Computed values

Ba2RuN2 in I4/mmm, neutral Ru interstitial, 25-atom cell by DFT-r2SCAN (remark: doubtful: the moment doesn't fit the electron count, so bands are partly filled on this k-mesh) => computed highest occupied to lowest unoccupied eigenvalue gap 0.000 eV
HfSeTa in P4/nmm, tungsten substitutional on tantalum, 1 in 8 by PET-OMat-S (machine-learned potential) (remark: doubtful: it includes the strain energy of another functional's geometry) => substitution energy E$_{sub}$ 0.23 eV
(001) InLiO$_{6}$Si$_{2}$ pyroxene surface, 7.6 Å film by vdW-DF => electron affinity 4.44 eV
Al$_{3}$AsP$_{2}$ in Pm by DD-RSH-CAM => computed widest gap in the density of states around E$_{F}$ 2.172 eV, computed highest occupied to lowest unoccupied eigenvalue gap 2.172 eV
Sn$_{5}$SrTe$_{6}$ in C2/m, gallium substitutional on tin (site 3 of 3), 1 in 15 by r2SCAN+rVV10 (remark: doubtful) => substitution energy E$_{sub}$ 0.38 eV
AlCOY in P6$_{3}$mc, neutral oxygen monovacancy, 32-atom cell, from the pure elements by DFT-PBEsol => formation energy E$_{f}$ 6.11 eV
CGe$_{15}$ in P1, neutral germanium monovacancy (site 2 of 15), 32-atom cell by DFT-r2SCAN => DOS within ~0.4 eV of E$_{F}$ 0.175 states/eV per atom
(001) LaO$_{4}$Sb surface in I4$_{1}$/a, 11.6 Å film by DFT-HSE06 => computed direct gap E$_{g}$,dir 4.597 eV
O$_{2}$Si in P1, bromine substitutional on oxygen (site 3 of 8), 1 in 32 by DFT-PBEsol => net μ$_{spin}$ per cell 1 μ_B, maximum local spin moment 0.140 μ_B
NbW2ReSe8 in Imm2, neutral Se vacancy (site 2 of 4), 24-atom cell by DFT (LDA) => computed highest occupied to lowest unoccupied eigenvalue gap 0.028 eV
F$_{5}$Li$_{2}$Mn in P-1, oxygen substitutional on fluorine (next to 2 Li and 2 Mn), 1 in 20 by DFT-PBEsol => net μ$_{spin}$ per cell 1 μ_B, maximum local spin moment 3.312 μ_B
cubic BiK$_{3}$, antimony substitutional on bismuth, 1 in 8 by DFT-r2SCAN => a 8.585 Å, average bond length at the dopant site (8 nearest neighbors) 3.687 Å, lattice volume change on a per-atom basis -0.660 %
PuB12 in Fm-3m, (001) surface, 11.1 Å film by DFT-r2SCAN => net spin moment 0.42 μ_B/atom
(100) PtSi$_{2}$Ti surface in Pmn2$_{1}$, 8.0 Å film by DFT-PBEsol => DOS within ~0.2 eV of E$_{F}$ 0.510 states/eV per atom
(010) KRbSe$_{5}$ surface in Cm, 16.8 Å film by DFT-PBEsol => electron affinity 3.73 eV
cubic BaO$_{3}$Zr by DD-PBE0 => computed widest gap in the density of states around E$_{F}$ 5.193 eV, computed highest occupied to lowest unoccupied eigenvalue gap 5.193 eV [expt.: band gap = 5.3 eV (cubic perovskite)]